With rev-vdW-DF2, we obtain for the reaction Rh(hfac)(CO)2* → Rh(CO)2* + hfac* on Rh(111) precovered with 15.9 Zn per nm² (1.57 nm² cell, hfac: hexafluoroacetylacetonate) a Rh-O distance in the transition state (breaking bond) of 2.70 Å, a magnitude of the transition state's imaginary frequency (rigid slab) of 76 cm-1, a net Bader charge on the adsorbate in the transition state of -1.77 e and a zero-point correction to the forward barrier of -0.08 eV.